Relaxed structures from a DFT study of Zn on Al's site near the interface of amorphous Al2O3 on amorphous InGaZnO4

They can include metastable forms and reference structures, such as a clean host or a free molecule. Learned potentials proposed many of the starting structures, and made any amorphous part.

A periodic cell (Al51Ga20In20O158Zn21, charge +1), relaxed in r2SCAN:
270
Lattice="11 0 0 0 11 0 0 0 25.6374" pbc="T T T"
O 7.588 9.475 0.207
Ga 8.318 3.75 0.318
O 0.266 9.904 0.267
In 2.584 3.95 0.501
Zn 6.956 0.23 0.717
Zn 3.535 0.528 0.679
O 5.733 7.186 0.688
In 9.412 9.068 1.048
Ga 5.704 5.293 1.092
O 8.987 5.33 1.089
In 10.962 6.129 1.133
In 3.587 7.508 1.091
O 1.39 7.709 1.138
O 5.844 3.212 1.187
O 3.85 5.384 1.331
O 3.071 2.19 1.641
O 9.099 2.669 1.613
Zn 0.006 2.893 1.61
O 3.342 9.802 1.605
O 0.401 0.971 1.732
Zn 1.466 9.627 1.86
O 0.946 4.474 2.165
O 5.828 0.28 2.375
O 9.644 7.536 2.532
O 8.784 10.599 2.456
Ga 5.803 2.113 2.592
O 6.402 5.539 2.882
Zn 8.458 5.811 2.948
Ga 10.36 0.303 3.079
O 4.295 7.691 3.104
Ga 2.835 2.022 3.44
Zn 8.864 2.873 3.514
O 0.391 9.728 3.503
In 4.27 9.875 3.504
O 1.051 6.714 3.721
O 7.164 2.1 3.841
O 4.589 2.684 3.899
Zn 4.977 4.694 3.977
Ga 1.333 4.871 3.971
Ga 10.729 7.976 3.974
In 7.373 10.918 4.137
O 2.902 0.36 4.168
O 9.363 4.555 4.254
Zn 2.869 7.118 4.288
In 6.034 7.317 4.298
O 1.618 3.008 4.357
O 10.103 1.463 4.488
O 6.025 9.38 4.475
O 3.2 5.185 4.58
O 7.926 6.892 5.014
Zn 1.589 10.191 5.043
O 2.949 8.836 5.138
Ga 5.702 2.423 5.513
O 8.757 10.069 5.49
O 6.16 4.238 5.555
Zn 0.126 2.951 5.665
O 10.641 8.126 5.777
O 6.562 0.888 5.943
O 0.845 4.912 5.91
In 8.303 4.989 5.966
O 5.045 6.825 6.131
In 2.784 4.068 6.406
In 9.757 0.557 6.492
O 4.129 2.35 6.603
In 8.653 8.243 6.593
Zn 0.283 6.542 6.742
O 0.813 10.757 6.737
In 3.869 8.298 6.945
O 9.708 2.652 7.025
Zn 2.729 0.933 7.1
O 1.488 2.536 7.19
Zn 5.659 5.385 7.345
O 4.13 10.397 7.325
O 9.398 6.306 7.4
O 1.726 7.694 7.618
In 6.339 10.823 7.672
O 7.428 4.442 7.794
O 7.026 8.814 7.797
Ga 0.79 9.304 7.905
O 8.419 0.426 8.148
O 4.003 4.528 8.063
In 8.072 2.558 8.523
Ga 4.392 2.708 8.566
O 6.06 1.888 8.654
O 10.099 9.07 8.652
In 0.219 3.07 8.794
Zn 8.523 5.534 9.034
O 3.312 1.169 9.114
O 4.181 8.319 9.06
O 5.93 6.119 9.233
Ga 3.857 10.217 9.238
O 1.934 9.773 9.354
O 10.917 1.144 9.548
Zn 2.231 7.616 9.58
O 9.414 3.827 9.658
In 6.306 8.157 9.656
O 5.687 10.386 9.812
O 1.649 3.945 10.012
In 9.34 10.934 10.004
Zn 1.625 0.541 10.088
Ga 4.651 5.287 10.249
O 8.303 7.081 10.238
Ga 9.966 7.936 10.175
O 4.502 3.425 10.389
O 0.469 6.955 10.383
Zn 6.095 1.261 10.554
O 8.044 1.519 10.586
O 3.181 6.403 10.74
Ga 2.839 3.046 11.18
O 9.714 9.391 11.345
In 1.163 5.37 11.604
O 2.15 1.438 11.669
In 9.175 2.845 11.729
O 3.415 9.356 11.773
Ga 4.236 7.506 11.932
O 5.424 5.906 11.958
Zn 7.527 6.304 11.974
O 5.922 8.46 11.961
O 5.204 1.212 12.228
O 10.939 3.692 12.275
O 8.13 4.559 12.396
Zn 5.027 10.312 12.385
O 2.795 4.263 12.549
O 10.098 1.064 12.756
Ga 0.921 1.273 13.008
Ga 9.792 8.992 13.167
O 8.325 7.751 13.254
Ga 2.305 9.119 13.263
Zn 4.346 4.921 13.387
O 0.551 8.319 13.394
O 3.265 7.35 13.462
O 0.515 5.667 13.625
Ga 5.916 2.045 13.661
O 7.771 2.197 13.74
Ga 6.711 8.442 13.784
O 1.586 10.773 13.831
O 5.862 3.861 13.976
Al 7.747 4.065 14.05
Al 0.066 4.026 14.078
O 6.271 10.197 14.059
O 0.969 2.505 14.324
Al 0.634 7.043 14.64
O 9.491 9.962 14.685
In 9.301 1.089 14.785
O 9.426 3.798 14.834
O 7.472 5.577 15.042
O 3.175 9.261 15.04
O 5.723 7.598 15.204
O 5.303 1.46 15.346
O 4.11 5.703 15.321
Al 3.656 7.525 15.283
Al 2.002 10.474 15.557
O 1.984 6.812 15.702
O 10.236 7.298 15.659
Al 6.187 10.947 15.66
O 3.062 3.435 15.843
Al 5.812 5.69 15.793
O 0.655 4.298 15.99
Al 8.674 6.526 15.996
Al 1.418 2.539 16.066
Al 2.417 5.082 16.062
O 7.811 0.384 16.222
Al 9.837 9.031 16.226
O 2.277 1.017 16.276
O 8.149 8.235 16.324
O 0.568 9.677 16.272
Al 4.591 2.769 16.388
O 10.556 1.917 16.51
Al 9.839 3.637 16.648
O 5.752 4.094 16.725
O 5.547 9.758 16.784
Al 6.496 8.203 16.914
O 8.111 2.881 17.242
O 8.968 5.217 17.194
O 3.959 7.678 17.276
O 6.6 6.364 17.369
Al 7.278 4.393 17.577
O 2.775 10.202 17.702
Al 7.885 1.225 17.771
O 2.371 5.27 17.846
Al 4.214 9.319 17.845
O 4.314 1.956 17.915
O 1.565 2.589 18.038
Al 1.023 9.623 17.977
Al 2.667 1.071 18.117
O 10.051 9.261 18.229
Al 2.724 6.912 18.321
O 10.399 3.624 18.472
O 1.371 7.994 18.498
O 6.49 0.561 18.643
Al 10.896 1.818 18.577
O 6.72 8.485 18.7
O 0.855 0.204 18.783
O 9.306 0.917 18.771
Al 1.227 4.249 18.775
Al 7.139 6.77 19.137
Zn 10.616 7.521 19.213
O 7.423 4.732 19.31
Al 9.401 5.002 19.297
O 8.874 6.759 19.393
Al 5.125 1.541 19.465
O 0.216 5.634 19.574
O 4.553 9.353 19.635
Al 9.471 10.351 19.563
Al 6.386 9.97 19.776
O 3.335 0.924 19.877
O 3.471 6.729 19.912
O 2.109 4.072 20.344
O 0.467 1.931 20.391
O 5.931 6.382 20.378
O 5.976 2.806 20.483
O 8.011 10.162 20.472
Al 0.992 0.202 20.656
Al 4.836 7.771 20.742
Al 6.138 4.619 20.818
O 5.565 0.356 20.868
O 2.113 9.784 20.859
Al 3.786 10.523 20.93
O 9.59 4.531 20.978
Al 2.983 5.453 21.031
O 10.476 10.319 20.989
O 0.097 7.614 21.123
O 6.2 8.783 21.444
Al 1.366 2.923 21.487
Al 10.977 5.722 21.613
O 4.395 4.596 21.701
Al 6.582 1.639 21.838
Al 1.7 8.23 21.809
O 1.747 6.28 22.008
O 3.607 8.168 22.031
Al 7.605 9.602 22.11
O 8.231 2.299 22.291
O 7.136 4.828 22.347
O 0.985 0.513 22.473
O 2.728 2.415 22.549
Al 8.789 4.133 22.46
O 0.482 3.978 22.561
Al 10.614 10.244 22.822
O 3.877 10.896 22.76
O 9.088 9.06 22.941
O 6.984 0.067 23.002
Al 4.157 3.36 22.952
O 9.778 5.919 22.999
O 5.604 2.36 23.156
Al 2.462 0.802 23.302
O 0.822 8.936 23.296
Al 6.575 5.752 23.75
O 5.019 6.424 23.694
Al 9.299 7.433 23.717
Al 4.153 7.897 23.665
Al 5.355 10.81 23.76
Al 8.699 1.679 23.894
O 10.007 0.5 24.166
O 9.33 3.524 24.199
O 7.597 7.161 24.184
Al 0.132 3.927 24.267
O 5.365 9.107 24.266
O 4.083 3.479 24.714
O 2.825 8.036 24.778
O 2.134 0.481 24.958
Al 1.047 8.409 25.025
Al 5.716 2.613 25.05
O 6.724 4.603 25.13
O 7.511 1.931 25.204
O 1.014 5.132 25.182
O 10.288 7.65 25.186
Al 6.574 8.207 25.207
O 5.198 0.785 25.253
O 0.588 2.561 25.304
Al 0.437 0.73 25.502

A periodic cell (Al51Ga20In20O158Zn21, charge +1), relaxed in r2SCAN:
270
Lattice="11 0 0 0 11 0 0 0 25.6374" pbc="T T T"
O 7.581 9.481 0.215
O 0.272 9.909 0.249
Ga 8.3 3.744 0.314
In 2.575 3.944 0.502
Zn 6.944 0.246 0.688
Zn 3.537 0.533 0.666
O 5.707 7.184 0.662
Ga 5.694 5.295 1.08
O 8.971 5.325 1.087
In 3.573 7.507 1.09
O 1.385 7.714 1.137
In 9.41 9.08 1.061
O 5.844 3.22 1.173
In 10.951 6.135 1.166
O 3.84 5.381 1.321
O 3.075 2.19 1.64
O 9.083 2.659 1.611
Zn 10.99 2.881 1.644
O 3.341 9.808 1.592
O 0.402 0.958 1.743
Zn 1.464 9.639 1.853
O 0.932 4.465 2.182
O 5.828 0.284 2.355
O 9.642 7.534 2.538
O 8.791 10.594 2.469
Ga 5.798 2.116 2.578
O 6.391 5.546 2.871
Zn 8.445 5.805 2.948
Ga 10.365 0.295 3.096
O 4.29 7.692 3.097
Ga 2.837 2.019 3.439
Zn 8.856 2.871 3.514
O 0.398 9.721 3.506
In 4.27 9.876 3.49
O 1.048 6.71 3.716
O 7.155 2.098 3.835
O 4.59 2.684 3.893
Zn 4.977 4.693 3.975
Ga 1.331 4.867 3.979
Ga 10.73 7.974 3.978
In 7.372 10.918 4.133
O 2.903 0.355 4.161
O 9.355 4.553 4.252
Zn 2.868 7.117 4.286
In 6.03 7.318 4.296
O 1.626 3.002 4.367
O 10.102 1.464 4.493
O 6.023 9.382 4.462
O 3.2 5.185 4.579
O 7.922 6.891 5.01
Zn 1.597 10.188 5.047
O 2.954 8.833 5.138
Ga 5.708 2.421 5.504
O 6.162 4.237 5.547
O 8.759 10.065 5.487
Zn 0.13 2.943 5.671
O 10.643 8.122 5.781
O 6.572 0.888 5.943
O 0.844 4.907 5.912
In 8.297 4.988 5.965
O 5.047 6.824 6.129
In 2.788 4.061 6.403
In 9.758 0.549 6.495
O 4.137 2.345 6.598
In 8.653 8.239 6.591
Zn 0.282 6.537 6.746
O 0.816 10.753 6.737
In 3.871 8.295 6.945
O 9.716 2.642 7.032
Zn 2.736 0.931 7.105
O 1.495 2.532 7.194
Zn 5.658 5.383 7.345
O 4.134 10.395 7.325
O 9.395 6.303 7.398
O 1.728 7.688 7.62
In 6.343 10.822 7.671
O 7.429 4.433 7.793
O 7.026 8.812 7.793
Ga 0.795 9.299 7.906
O 4.005 4.523 8.06
O 8.424 0.418 8.154
In 8.079 2.554 8.523
Ga 4.401 2.706 8.56
O 6.067 1.881 8.651
O 10.104 9.064 8.655
In 0.227 3.066 8.799
Zn 8.521 5.528 9.032
O 3.32 1.168 9.118
O 4.185 8.315 9.059
O 5.936 6.115 9.235
Ga 3.862 10.213 9.239
O 1.939 9.77 9.353
O 10.924 1.141 9.556
Zn 2.236 7.611 9.582
O 9.42 3.823 9.658
In 6.309 8.153 9.653
O 5.691 10.381 9.815
O 1.658 3.936 10.017
In 9.347 10.929 10.009
Zn 1.631 0.536 10.092
O 8.308 7.077 10.237
Ga 9.973 7.927 10.174
Ga 4.662 5.284 10.255
O 4.518 3.421 10.384
O 0.478 6.949 10.394
Zn 6.102 1.26 10.551
O 8.052 1.515 10.59
O 3.19 6.399 10.744
Ga 2.856 3.036 11.175
O 9.73 9.383 11.346
In 1.187 5.365 11.614
O 2.16 1.432 11.673
In 9.184 2.846 11.727
O 3.42 9.355 11.774
Ga 4.24 7.5 11.939
O 5.433 5.903 11.963
Zn 7.53 6.297 11.97
O 5.926 8.455 11.961
O 5.219 1.208 12.229
O 10.935 3.714 12.281
O 8.132 4.553 12.395
Zn 5.037 10.309 12.375
O 2.817 4.249 12.545
O 10.11 1.067 12.754
Ga 0.931 1.276 13.011
O 8.332 7.741 13.248
Ga 9.806 8.97 13.164
Ga 2.312 9.12 13.266
Zn 4.368 4.901 13.383
O 0.564 8.306 13.407
O 3.268 7.355 13.469
Ga 5.939 2.034 13.661
O 0.583 5.653 13.658
O 7.794 2.196 13.754
Ga 6.721 8.438 13.778
O 1.585 10.772 13.837
O 5.877 3.846 13.98
O 6.285 10.195 14.05
Al 0.068 4.03 14.08
Al 7.756 4.068 14.053
O 0.974 2.517 14.324
Al 0.662 7.037 14.664
O 9.502 9.943 14.678
In 9.312 1.065 14.782
O 9.438 3.834 14.843
O 7.466 5.589 15.027
O 3.179 9.263 15.044
O 5.729 7.608 15.204
O 5.321 1.454 15.347
O 4.13 5.703 15.304
Al 3.674 7.53 15.284
Al 2.003 10.471 15.56
O 2.008 6.811 15.738
O 10.244 7.282 15.659
Al 6.199 10.939 15.652
O 3.078 3.416 15.815
Al 5.823 5.697 15.804
Al 8.68 6.511 15.992
Al 1.422 2.538 16.064
O 0.683 4.287 16.057
Al 2.471 5.074 16.053
O 7.825 0.353 16.22
Al 9.844 9.015 16.217
O 2.269 1.014 16.284
O 8.161 8.223 16.329
O 0.571 9.669 16.279
Al 4.605 2.766 16.381
O 10.548 1.905 16.482
Al 9.818 3.615 16.656
O 5.754 4.099 16.733
O 5.551 9.762 16.777
Al 6.501 8.208 16.911
O 8.084 2.852 17.234
O 8.925 5.19 17.185
O 3.987 7.686 17.281
O 6.594 6.374 17.379
Al 7.275 4.371 17.597
O 2.78 10.202 17.699
Al 7.891 1.197 17.767
O 2.551 5.23 17.837
Al 4.225 9.327 17.846
O 4.313 1.957 17.91
O 1.557 2.591 18.047
Al 1.031 9.631 17.983
Al 2.668 1.071 18.121
O 10.075 9.237 18.243
Al 2.756 6.898 18.309
O 10.315 3.542 18.486
O 1.413 8.011 18.514
O 6.489 0.551 18.639
Al 10.895 1.803 18.611
Al 1.236 4.293 18.637
O 6.728 8.506 18.695
O 0.867 0.208 18.794
O 9.314 0.878 18.761
O 0.105 5.676 18.84
Al 7.14 6.795 19.136
Al 9.427 5.046 19.246
Zn 10.638 7.502 19.161
O 7.459 4.741 19.329
O 8.87 6.799 19.417
Al 5.13 1.536 19.457
O 4.557 9.359 19.636
Al 9.472 10.322 19.573
Al 6.388 9.977 19.779
O 3.345 0.924 19.872
O 3.436 6.758 19.942
O 1.896 4.238 20.343
O 0.454 1.915 20.418
O 5.913 6.385 20.35
O 5.995 2.812 20.452
O 8.01 10.17 20.481
Al 0.984 0.189 20.676
Al 4.833 7.78 20.747
Al 6.143 4.626 20.798
O 5.571 0.364 20.867
O 2.107 9.776 20.851
Al 3.78 10.519 20.931
O 9.775 4.68 20.958
Al 2.966 5.474 21.05
O 0.193 7.422 21.049
O 10.48 10.28 20.992
O 6.206 8.783 21.443
Al 1.304 2.982 21.471
O 4.375 4.564 21.639
Al 6.596 1.658 21.82
Al 0.053 5.74 21.85
Al 1.709 8.206 21.795
O 3.616 8.214 22.029
Al 7.601 9.611 22.115
O 8.261 2.332 22.249
O 1.835 6.263 22.169
O 7.181 4.856 22.302
Al 8.852 4.177 22.4
O 0.976 0.474 22.49
O 2.693 2.437 22.492
O 0.465 3.976 22.641
Al 10.608 10.228 22.829
O 3.871 10.929 22.751
Al 4.137 3.358 22.923
O 6.988 0.091 22.995
O 9.075 9.062 22.954
O 5.609 2.393 23.127
O 9.774 5.923 23.102
Al 2.451 0.831 23.288
O 0.789 8.881 23.276
O 5.021 6.416 23.62
Al 6.581 5.753 23.72
Al 4.152 7.89 23.657
Al 5.351 10.82 23.744
Al 9.275 7.456 23.764
Al 8.701 1.705 23.87
O 9.998 0.511 24.162
O 9.315 3.526 24.196
O 7.577 7.168 24.191
Al 0.101 3.919 24.336
O 5.361 9.114 24.252
O 4.055 3.467 24.688
O 2.825 8.035 24.773
O 2.133 0.513 24.949
Al 5.711 2.635 25.025
Al 1.043 8.4 25.02
O 6.702 4.6 25.101
O 5.194 0.802 25.23
O 7.503 1.942 25.181
O 0.995 5.138 25.214
O 10.271 7.665 25.22
Al 6.562 8.221 25.21
O 0.576 2.56 25.345
Al 0.433 0.731 25.503

A periodic cell (Al51Ga20In20O158Zn21, charge +1, net moment 2 μB), relaxed in r2SCAN:
270
Lattice="11 0 0 0 11 0 0 0 25.6374" pbc="T T T"
O 7.623 9.473 0.2
O 0.295 9.883 0.207
Ga 8.314 3.714 0.297
In 2.573 3.948 0.513
Zn 7.001 0.235 0.745
Zn 3.541 0.533 0.687
O 5.734 7.163 0.68
Ga 5.699 5.27 1.085
O 8.981 5.301 1.052
In 3.583 7.506 1.111
O 1.398 7.693 1.12
In 9.44 9.068 1.064
O 5.815 3.203 1.165
In 10.956 6.11 1.166
O 3.846 5.383 1.316
O 3.055 2.188 1.644
O 9.09 2.638 1.595
Zn 0.003 2.854 1.631
O 3.348 9.789 1.588
O 0.397 0.923 1.717
Zn 1.466 9.636 1.842
O 0.945 4.444 2.167
O 5.831 0.29 2.367
O 8.769 10.608 2.43
O 9.639 7.513 2.524
Ga 5.793 2.123 2.588
O 6.396 5.514 2.872
Zn 8.441 5.791 2.918
Ga 10.349 0.287 3.08
O 4.291 7.68 3.11
Ga 2.824 2.024 3.448
Zn 8.865 2.87 3.503
O 0.38 9.707 3.482
In 4.259 9.869 3.506
O 1.046 6.705 3.69
O 7.152 2.127 3.838
O 4.578 2.695 3.896
Zn 4.96 4.705 3.977
Ga 1.319 4.865 3.976
Ga 10.72 7.957 3.974
O 2.887 0.353 4.149
In 7.356 10.927 4.13
O 9.384 4.562 4.211
Zn 2.857 7.117 4.299
In 6.038 7.314 4.304
O 1.608 3.007 4.366
O 10.1 1.471 4.463
O 6.02 9.377 4.464
O 3.188 5.189 4.587
O 7.931 6.885 5.015
Zn 1.575 10.187 5.037
O 2.942 8.838 5.136
Ga 5.679 2.431 5.513
O 8.759 10.075 5.456
O 6.149 4.252 5.567
Zn 0.13 2.956 5.673
O 10.642 8.13 5.776
O 6.523 0.884 5.922
O 0.834 4.932 5.912
In 8.364 4.987 5.953
O 5.035 6.831 6.138
In 2.771 4.107 6.437
In 9.749 0.574 6.463
O 4.109 2.38 6.61
In 8.642 8.257 6.578
O 0.813 10.782 6.732
Zn 0.291 6.562 6.764
O 9.678 2.691 6.991
In 3.863 8.315 6.952
Zn 2.7 0.951 7.109
O 1.474 2.564 7.205
Zn 5.683 5.396 7.315
O 4.11 10.417 7.336
O 9.403 6.318 7.406
O 1.724 7.72 7.629
In 6.321 10.835 7.666
O 7.421 4.472 7.77
O 7.016 8.832 7.79
Ga 0.785 9.332 7.905
O 8.409 0.446 8.116
O 4.027 4.56 8.088
In 8.062 2.566 8.495
O 6.055 1.896 8.638
Ga 4.389 2.715 8.561
O 10.091 9.092 8.654
In 0.209 3.11 8.805
Zn 8.501 5.562 9.021
O 3.291 1.199 9.129
O 4.175 8.341 9.077
O 5.938 6.139 9.204
Ga 3.841 10.246 9.25
O 1.918 9.805 9.368
O 10.888 1.201 9.604
O 9.376 3.85 9.631
Zn 2.229 7.667 9.592
In 6.31 8.192 9.66
O 5.667 10.412 9.83
O 1.681 3.985 9.981
In 9.323 10.93 9.964
Zn 1.597 0.569 10.113
Ga 4.627 5.296 10.184
O 8.3 7.094 10.242
Ga 9.962 7.955 10.173
O 4.525 3.43 10.384
O 0.48 6.999 10.404
Zn 6.086 1.287 10.552
O 8.034 1.518 10.58
O 3.178 6.42 10.729
Ga 2.851 3.061 11.143
O 9.727 9.41 11.35
In 1.209 5.417 11.587
O 2.149 1.481 11.687
In 9.162 2.867 11.675
O 3.413 9.367 11.778
O 5.425 5.906 11.912
Ga 4.238 7.517 11.929
Zn 7.526 6.293 11.96
O 5.92 8.465 11.978
O 5.225 1.223 12.246
O 10.931 3.759 12.151
O 8.139 4.559 12.417
Zn 5.045 10.321 12.373
O 2.827 4.289 12.516
O 10.118 1.184 12.815
Ga 0.942 1.365 13.049
Ga 9.792 8.961 13.151
O 8.325 7.725 13.253
Ga 2.295 9.135 13.253
Zn 4.369 4.94 13.366
O 0.559 8.309 13.416
O 3.27 7.351 13.463
Ga 5.928 2.062 13.677
O 0.599 5.644 13.688
O 7.778 2.231 13.828
Ga 6.72 8.441 13.792
O 1.566 10.815 13.809
Al 10.979 4.043 13.895
O 5.856 3.878 13.978
Al 7.755 4.084 14.07
O 6.283 10.198 14.062
O 1.004 2.679 14.33
O 9.46 9.949 14.646
Al 0.654 7.044 14.678
In 9.296 1.069 14.8
O 9.48 3.931 14.855
O 3.151 9.277 15.025
O 7.452 5.577 15.066
O 5.709 7.608 15.212
O 4.112 5.713 15.319
Al 3.66 7.543 15.284
O 5.308 1.462 15.358
Al 1.983 10.504 15.52
O 1.997 6.82 15.749
O 10.242 7.298 15.681
Al 6.197 10.947 15.658
Al 5.799 5.695 15.816
O 3.051 3.444 15.878
Al 8.685 6.501 15.994
Al 1.386 2.562 16.09
Al 2.484 5.109 16.128
O 7.824 0.339 16.241
Al 9.8 9.056 16.194
O 0.549 9.711 16.229
O 2.255 1.036 16.258
O 8.134 8.206 16.299
O 10.538 1.914 16.421
Al 4.583 2.767 16.389
O 0.705 4.303 16.443
Al 9.834 3.62 16.683
O 5.726 4.096 16.738
O 5.552 9.769 16.786
Al 6.487 8.201 16.91
O 8.077 2.864 17.183
O 8.93 5.207 17.232
O 3.956 7.718 17.286
O 6.568 6.364 17.396
Al 7.256 4.369 17.579
O 2.777 10.23 17.698
Al 7.892 1.222 17.766
Al 4.22 9.35 17.846
O 4.301 1.943 17.913
O 2.553 5.3 17.912
Al 1.025 9.651 17.919
Al 2.672 1.061 18.106
O 1.545 2.512 18.104
O 9.953 9.343 18.129
Al 2.698 6.986 18.338
O 1.306 8.038 18.445
O 10.295 3.513 18.521
Al 1.184 4.255 18.492
O 6.493 0.57 18.648
Al 10.891 1.807 18.702
O 6.745 8.497 18.693
O 0.819 0.155 18.826
O 9.295 0.94 18.797
O 0.045 5.662 18.991
Zn 10.407 7.625 18.955
Al 7.119 6.776 19.141
O 7.399 4.66 19.327
Al 9.312 4.955 19.32
Al 5.114 1.531 19.454
O 8.815 6.739 19.506
O 4.582 9.37 19.633
Al 9.485 10.368 19.552
Al 6.418 9.973 19.763
O 3.325 0.898 19.88
O 3.413 6.863 19.963
O 0.463 6.369 20.22
O 1.869 4.22 20.291
O 5.886 6.361 20.34
O 0.457 1.843 20.48
O 5.904 2.8 20.49
O 8.033 10.213 20.485
Al 1.021 0.111 20.679
Al 4.867 7.783 20.729
Al 6.06 4.611 20.789
O 5.566 0.347 20.866
O 2.18 9.71 20.897
Al 3.834 10.527 20.938
O 9.717 4.464 20.99
Al 2.855 5.544 20.995
O 10.526 10.155 20.956
Al 1.383 2.944 21.422
O 6.257 8.766 21.405
O 4.27 4.615 21.635
Al 6.523 1.625 21.833
Al 0.068 5.52 21.805
Al 1.975 8.268 21.985
O 1.728 6.461 22.107
O 3.768 8.196 22.11
Al 7.616 9.612 22.104
O 8.201 2.227 22.227
Al 8.726 3.995 22.346
O 7.133 4.803 22.287
O 1.013 0.38 22.494
O 2.737 2.376 22.459
O 0.615 3.967 22.637
Al 10.616 10.191 22.812
O 3.901 10.888 22.773
Al 4.116 3.385 22.922
O 9.086 9.056 22.938
O 6.97 0.062 23.016
O 9.863 6.03 22.966
O 5.593 2.413 23.139
O 0.778 8.815 23.24
Al 2.478 0.803 23.291
Al 6.619 5.708 23.735
O 5.042 6.321 23.692
Al 9.307 7.452 23.744
Al 4.239 7.817 23.738
Al 5.359 10.764 23.798
Al 8.667 1.62 23.855
O 9.995 0.47 24.122
O 9.316 3.508 24.09
O 7.614 7.128 24.19
Al 0.106 3.886 24.303
O 5.41 9.063 24.294
O 4.03 3.455 24.689
O 2.834 8.014 24.743
O 2.15 0.513 24.951
Al 5.693 2.614 25.028
Al 1.045 8.353 25.018
O 6.729 4.557 25.104
O 5.202 0.782 25.247
O 7.512 1.923 25.178
O 0.979 5.108 25.2
O 10.281 7.643 25.215
Al 6.626 8.183 25.243
O 0.53 2.524 25.314
Al 0.439 0.706 25.485
